First-principles data

amorphous HfO2, one H2O molecule, at one cell's lowest site, centred 2.08 Å from the nearest atom of the undisturbed glass, closest contact H to O 1.43 Å by r2SCAN on r2SCAN+rVV10 geometries (remark: not checked against measurements; a learned potential made the glass; bonds of the glass change; for the intact gas, which may also react with the glass) → ΔE_sol (free gas → dissolved state, negative if exothermic) -0.61 eV
monoclinic ZrO2 (P21/c), N on O's site next to a vacancy of O, charge 0, spin 1/2, on the O site with 4 Zr at a mean 2.21 Å and the O site with 3 Zr at a mean 2.09 Å, about C1 symmetry, nucleus: Zr with 7 O at 2.06 to 2.28 Å, 3.39 Å from the atom with the most spin by r2SCAN on HSE06 geometries (remark: hardly checked against measurements for such a metal; much of the isotropic part may be the PAW potential's error; the isotropic part is numerically unsure by about 3 MHz; the orbital term is left out, and may be large; the isotropic part lacks core polarization; in a test radical the isotropic part was over 25% off the all-electron value) → isotropic ⁹¹Zr HFCC -8.00 MHz
SiC (P63mc), slip by 1/3[1-100] on (0001), 6H polytype, in the glide set, with 10×10²⁰ free electrons per cm³ by r2SCAN meta-GGA (remark: not checked against measurements) → γ_usf with in-plane atomic positions held fixed and relaxation along the plane normal 3038 mJ/m², normalized displacement at the GSFE curve maximum, with atoms relaxed only normal to the fault plane 0.5, τ_max (relaxed only along the normal) 54.34 GPa, GSFE at full slip (normal relaxation only) -23.4 mJ/m²
bare NiAl(110), surface Al atom (bonded to 6 Ni and 3 Al, and to Cl of the adsorbate; 0.1 Å above the adsorbate-free surface's top heavy atom; one of 4 alike) beside intact adsorbed ZrCl4, coverage 1.08 per nm² by r2SCAN on r2SCAN+rVV10 geometries → Al Bader charge (ground state) 1.69 e, final-state Bader charge of Al, including the core-hole charge 0.16 e
Al(CH3CH(CH2)CH3)Cl2 adsorbed at the Al/Co-terminated (110) face of CoAl by rev-vdW-DF2 (remark: some starts fell apart, so it may be short-lived) → maximum Al-Cl bond length within the adsorbate 2.35 Å
β-Si3N4(0001) slab terminated by 6.0 NH2 and 6.0 NH per square nanometer of surface, C atom (in C6H20N4Ta; bonded to 3 H and N; one of 6 alike) of the adsorbed product of the step N-Ta(NMe2)4* + NH3 → N-Ta(NH2)(NMe2)3* + HNMe2 (earlier: Ta(NMe2)5 binds at N-H and loses NMe2 as HNMe2), at a coverage of 0.67/nm² by PBEsol ΔSCF on r2SCAN+rVV10 geometries (remark: not checked against measurements; the product may have lower forms) → core-level C 1s binding-energy shift (relative to C bonded to 3 H and N in gaseous Ta(NMe2)5) -0.86 eV
HfCp(NMe2)3 adsorbed on Si(100)-(2×1), with one Cl on each dimer atom, 0.85 intact molecules per nm² by r2SCAN+rVV10 (remark: the gap nearly closes, so it's sensitive to the cell and method) → net QTAIM charge of the adsorbate 0.05 e, E_vac(after adsorption) − E_vac(before adsorption) -0.18 eV
amorphous indium gallium zinc oxide with an atomic ratio of In:Ga:Zn = 3:1:2, O atom (bonded to 2 In and 2 Zn; 3.16 Å from the defect) at an O vacancy (charge 0; the missing O was bonded to 3 In and 1 Zn; nearest metals Zn at 1.5 Å, In at 2.0 Å, In at 2.4 Å, In at 2.7 Å and In at 3.4 Å) by r2SCAN meta-GGA (remark: not checked against measurements; a learned potential made the glass; includes a lasting rearrangement of the glass; with the core hole its sign may differ) → O 1s binding energy shift in the initial-state approximation, relative to the O mean in the pristine film -0.30 eV, ΔE_B(O 1s, initial state) with respect to the same site in the defect-free cell -0.09 eV
interstitial H in amorphous In-Ga-Zn oxide (In:Ga:Zn = 2:2:1), mean over 8 sites with 2 In around the site, Fermi level at the conduction band minimum, against ½H2 by HSE06 hybrid DFT (remark: a learned potential made the glass; not checked against measurements) → formation energy in charge state -1 (hydride configurations only for charge -1) 1.13 eV
clean (001)-oriented C54 TiSi2 surface, surface Ti atom (bonded to 8 Si, and to N of the adsorbate; 0.1 Å above the adsorbate-free surface's top heavy atom; one of 2 alike) beside reacted SiH2(NHtBu)2 (split into C8H21N2Si (on Si and Ti) and H (on Si)), at a coverage of 0.64/nm² by PBEsol ΔSCF on r2SCAN+rVV10 geometries (remark: its lab check passed, but had no case like this; the thin slab distorts; the surface is metastable, as it has a lower form; other products may be lower) → Ti 2p3/2 CLS relative to the substrate component 0.68 eV
clean Co(0001), reaction HfCl4 → HfCl3* + Cl* at a full inhibitor layer of acetylacetone (enol) (bound by Hacac → C5H7O2* + ½ H2; 2.7 per nm²), less one molecule per cell,, surface cell area 1.47 nm² by rev-vdW-DF2//r2SCAN+rVV10 (remark: not checked against measurements; from a constrained structure, not a true saddle) → energy of the transition state with respect to the separated reactants -1.53 eV, surface reaction barrier starting from the adsorbed state 0.44 eV, increase in TS energy caused by the inhibitor, relative to the uninhibited surface, each at its best site 0.21 eV
Mo2N (I41/amd), copper diffusion by exchange with a vacancy, substituting for Mo, as a complex with a vacant Mo site by optB86b-vdW on r2SCAN geometries (remark: not checked against measurements; the host's order may not be its lowest; the perfect host can distort, which makes this less sure; may not be converged with the cell's size) → solute–vacancy binding energy (positive = attractive) -0.05 eV
Ti on In's site with added H near the interface of amorphous HfO2 on amorphous In2O3, 3.0 Å into the amorphous In2O3 from interface 1 by HSE06 hybrid DFT (remark: one site in one model) → net spin magnetic moment in charge state +4 0.00 μ_B
M-phase (P21/c) Hf0.5Zr0.5O2 (-101) film with 8 layers of metal ions and vacuum on both sides, Hf and Zr ordered on alternate planes, bare slab biaxially strained by -1.5% by r2SCAN+rVV10 (remark: not checked against measurements; the k-mesh can miss a band edge) → ionisation energy (mean of both faces) 6.65 eV, electron affinity referenced to the mean vacuum level of the two surfaces 2.50 eV, calculated band-gap energy (counting any surface states) 4.15 eV
amorphous SiO2 with 4.1 OH per nm², etch step (*O)2SiF(OH) + HF(g) + NH3(g) → (*O)SiF2(OH) + *OH + NH3(g) (HF breaking the Si-O back bond, with NH3 as the proton's relay), at a site where one Si atom starts bonded to F at 1.59, O at 1.59, O at 1.61, O at 1.63 Å, 1.45 nm² cell by transition-state theory on RPBE//r2SCAN+rVV10 (remark: r2SCAN+rVV10 missed its lab check on barriers; one patch of a glass that a learned potential made; one site of one small amorphous model; the products lie above the transition state; the reference surface relaxed to a lower form; the surface is metastable, as it has a lower form) → log10 k (k in s⁻¹) at 25 °C, starting from the adsorbed state 1.4, log10 k (k in s⁻¹) at 250 °C, starting from the adsorbed state 6.1, log10 k (k in s⁻¹) at 600 °C, starting from the adsorbed state 8.6
wurtzite BeO, phosphorus atom occupying an oxygen lattice site (P_O), neutral defect, S = 1/2, directionally averaged by HSE06 (partly with r2SCAN force constants) + T-matrix and Boltzmann transport (remark: the same calculation in r2SCAN missed its lab check; leaves out scattering by the defect's spin or reorientation; the change in the bonds probably reaches beyond the atoms calculated; from a small supercell, whose images affect the defect strongly) → critical defect concentration for a 10% drop in κ_L at 300 K 5e+18 cm⁻³, critical defect concentration for a 50% drop in κ_L at 300 K 5.8e+19 cm⁻³
isolated Co adatom on Ta(110) whose top layer contains Al at a fraction of 1/4 by transition-state theory on r2SCAN+rVV10 (remark: not checked against measurements; the added element's arrangement is assumed; the prefactor is assumed, and may be tenfold off) → exchange frequency per pathway with a surface atom at 25 °C 9e-08 s⁻¹, exchange frequency per pathway with a surface atom at 100 °C 0.00087 s⁻¹, exchange frequency per pathway with a surface atom at 250 °C 30 s⁻¹, exchange frequency per pathway with a surface atom at 400 °C 9900 s⁻¹
the gas-phase dissociative ionization e⁻ + Ga(allyl)3 → Ga(allyl)2 + allyl⁺ + 2 e⁻ by PBE0-D3(BJ)//ωB97X-D3(BJ) (remark: not checked against measurements) → minimum energy thermochemically required for the reaction at 0 K 10.48 eV
gaseous As(NH2)2, name: diamidoarsenic by ωB97M-V//ωB97X-D3(BJ) → As 4p contribution to the orbital from which the electron is removed in vertical ionisation 74 %, N 2p contribution to the orbital from which the electron is removed in vertical ionisation 19 %, rms radius of the orbital vacated by ionization without geometry relaxation 1.7 Å
a Ti vacancy in a stack of amorphous SiO2 between TiN(001) electrodes with 1.7 more O per nm², in the electrode's outer plane at interface 1, at a site bonded to 5 N, 8.6×10¹³ per cm² by r2SCAN meta-GGA (remark: one site in one model; only its sign was checked against measurements) → shift in electron barrier height (positive if the EWF increases) 0.09 eV
InGaZnO4 quenched into the amorphous state at 270 K ps⁻¹, In atom (bonded to 5 O; 3.78 Å from the defect) at interstitial H (charge -1; as H on metal; nearest metals In at 1.7 Å, Zn at 3.0 Å, Ga at 3.2 Å, Zn at 3.4 Å and Zn at 3.5 Å) by r2SCAN meta-GGA (remark: such values missed their lab check, which had only other elements; a learned potential made the glass; usually not the lowest form at this charge) → ¹¹⁵In quadrupolar coupling constant C_Q -232 MHz, quadrupolar asymmetry 0.57
cubic Sc2O3 (Ia-3), vacancy of Sc, in its lowest form at each charge by DD-r2SCAN (remark: the supercell may bias an open shell's anisotropy; not checked against measurements) → minimum principal component of the elastic dipole tensor for q = 0 (positive = expansive) -3.9 eV, second-largest principal component of the elastic dipole tensor for charge state 0 (positive if the defect expands the lattice) 7.2 eV, highest principal component of the elastic dipole tensor, P_max (charge state 0, positive for expansion of the host) 9.6 eV
fragmentation of a free PdH molecule into atomic palladium and the H⁻ anion upon electron capture by ωB97M-V//ωB97X-D3(BJ) (remark: not checked against measurements) → minimum energy thermochemically required for the reaction at 0 K 1.38 eV
the gas-phase oxidative addition Rh(CH2CHCH2)(CO)2 + CH3CH2I → Rh(CH2CHCH2)(C2H5)I(CO)2 by r2SCAN-D4//ωB97X-D3(BJ) (remark: the same calculation in ωB97M-V missed its lab check on activation energies; backside and radical paths weren't searched) → ΔH‡ (298 K, singlet path, vs. separated reactants) 120.8 kJ mol⁻¹
aqueous half-reaction [Cu(C3H2O4)2(H2O)]²⁻ + e⁻ ⇌ [Cu(C3H2O4)2(H2O)]³⁻, ligand, in any protonation state: malonate by r2SCAN-D4/SMD//B3LYP-D4 with no outer waters and a literature proton hydration energy (remark: the same calculation in ωB97M-V/SMD missed its lab check; the method's mean absolute error on like measurements is 0.26 V) → standard electrode potential vs SHE -0.87 V
bond scission in adsorbed SiH4 yielding SiH3* + H* on the Ni/Si termination of NiSi(010) (Miller indices for b < a < c) by harmonic transition-state theory on RPBE//rev-vdW-DF2 → log10 k_fwd (s⁻¹) at 200 °C 11.8, log10 k_fwd (s⁻¹) at 300 °C 12.0, log10 k_fwd (s⁻¹) at 400 °C 12.2, common logarithm of the reaction probability per molecule striking the surface from the gas at 300 °C -2.2
polar orthorhombic (Pca21) HfO2 with Y on 6.25% of the cation sites and F on 3.12% of the anion sites, stress-free, one quasi-random Hf30Y2O62F2 cell by r2SCAN+rVV10 (remark: not checked against measurements) → direction-averaged optical permittivity 4.63
layer of adsorbed N atoms on Mo/Si-terminated tetragonal MoSi2(110), supercell area of 1.25 nm² by rev-vdW-DF2 (remark: not checked against measurements) → E_form per adsorbate (mean, 0.8 nm⁻², N2(g) reference) -1.36 eV, E_form per adsorbate (mean, 2.4 nm⁻², N2(g) reference) -1.26 eV
gas-phase reaction Ag(hfac)(vtms) → Ag(hfac) + SiMe3(vinyl), hfac: hexafluoroacetylacetonato, vtms: vinyltrimethylsilane by a collision-limit estimate on ωB97M-V//PBE0-D3(BJ) (remark: not checked against measurements) → upper bound on log10(k∞/s⁻¹) at 200 °C 6.1, upper bound on log10(k∞/s⁻¹) at 300 °C 8.5, upper bound on log10(k∞/s⁻¹) at 400 °C 10.2
amorphous indium gallium zinc oxide with an atomic ratio of In:Ga:Zn = 10:1:1, O atom (bonded to 3 In; 3.84 Å from the defect) at interstitial H (charge -1; as a hydroxyl; nearest metals In at 2.5 Å, In at 2.6 Å, In at 2.8 Å, In at 2.8 Å and Zn at 3.4 Å) by r2SCAN meta-GGA (remark: such values missed their lab check; a learned potential made the glass; it may ionize in a larger cell; metals trap two of the electrons, and in HSE06 such forms are almost never as stable as charge +1) → ¹⁷O NMR quadrupolar coupling parameter C_Q 4.70 MHz, quadrupolar asymmetry 0.32
polar o-Hf0.5Zr0.5O2 with 6.25% of the cations replaced by Y and 1.56% of the O sites left vacant as compensation, (111) thin film under +1% epitaxial strain, equal biaxial, one Hf15Zr15Y2O63 SQS supercell, single-domain, Cartesian 1 along the longest lattice vector of the polar cell, 3 along +P with fluorite as the zero of polarization by r2SCAN+rVV10 (remark: not checked against measurements) → effective piezoelectric coefficient d33,f of a clamped film along the film normal -1.21 pm/V
release of N,N'-dimethylacetamidinate from adsorbed Al(Me-amd)Cl2 as Me-amd*, leaving AlCl2*, on Al/Ir-terminated IrAl(110), Me-amd: N,N'-dimethylacetamidinate by harmonic transition-state theory on r2SCAN+rVV10//rev-vdW-DF2 (remark: the same calculation in rev-vdW-DF2 missed its lab check on barriers) → log10 k_fwd (s⁻¹) at 200 °C 11.3, log10 k_fwd (s⁻¹) at 300 °C 11.7, log10 k_fwd (s⁻¹) at 400 °C 11.9, common logarithm of the reaction probability per molecule striking the surface from the gas at 300 °C 0.0